Iodine replacing carbon in zinc-blende carborundum (charge +3, no free-carrier scattering, 1e20 defects/cm³) was studied in r2SCAN + T-matrix and Boltzmann transport (remark: this method missed its lab check on dopants that give free carriers; the defect's scattering is probably a little low), where its mean defect-induced phonon scattering rate at 2 THz equals 1.9 ns⁻¹, its mean defect-induced phonon scattering rate at 3 THz equals 28 ns⁻¹, its mean defect-induced phonon scattering rate at 4 THz equals 740 ns⁻¹, its mean defect-induced phonon scattering rate at 6 THz equals 83 ns⁻¹, its mean defect-induced phonon scattering rate at 8 THz equals 130 ns⁻¹ and its mean defect-induced phonon scattering rate at 12 THz equals 150 ns⁻¹.